Computed values

a free-standing (100) film of 6 cation layers cut from polar orthorhombic (Pca21) Hf0.5Zr0.5O2, polar axis c, Hf and Zr in alternate planes, 1×2 cell, bare, doped with 1 Ti for Hf per 51 Å² cell, dopants in the second cation layer at the face with the lower vacuum level before doping | LDA on r²SCAN+rVV10 geometries (remark: not checked against measurements) | energy of solution of rutile TiO₂ with formation of monoclinic HfO₂ 0.098 eV per Ti | change in vacuum level difference upon doping (initially higher-E_vac face minus initially lower-E_vac face) -0.02 eV
free-standing (101) slab of tetragonal (P42/nmc) ZrO₂ with 6 cation layers, indexed on a 3.6 × 3.6 × 5.2 Å cell, bare, doped with 1 Ti for Zr per 45 Å² cell, dopants in the outermost cation layer | r²SCAN on r²SCAN+rVV10 geometries (remark: not checked against measurements) | energy of solution of rutile TiO₂ with formation of monoclinic ZrO₂ 0.214 eV per Ti | doping-induced shift of the dopant-side vacuum level relative to the far-side vacuum level -0.10 eV
slab model of the monoclinic HfO₂ (1̄11) surface (P21/c, free-standing, 6 cation layers), bare, doped with 1 Ti for Hf per 44 Å² cell, dopants in the outermost cation layer | PBEsol on r²SCAN+rVV10 geometries (remark: not checked against measurements) | energy of solution of rutile TiO₂ with formation of monoclinic HfO₂ 0.038 eV per Ti | doping-induced shift of the dopant-side vacuum level relative to the far-side vacuum level 0.14 eV